DFT results

1. zinc-blende AlP in F-43m, (110)-oriented surface, 5.8-Å-thick slab: GGA-PBEsol calculated band-gap energy 0.38 eV; vs experiment: bulk AlP (F-43m): band gap 2.43 eV